Calculated properties

rhombohedral CuLaO3, at 600 K by r²SCAN -> κL along a 1.8 W/m·K, phonon thermal conductivity along b 1.8 W/m·K, LTC along the c-axis 2.1 W/m·K
LuY15O24 [C2], at 300 K by r²SCAN -> κL 11 W/m·K, phonon thermal conductivity of the isotopically pure crystal 11 W/m·K, κ_lat (grain size 100 nm) 5.3 W/m·K, lattice thermal diffusivity 4.9 mm²/s, CV 2.25 MJ/(m³ K), heat-capacity-weighted anharmonic linewidth (% of frequency) 1.3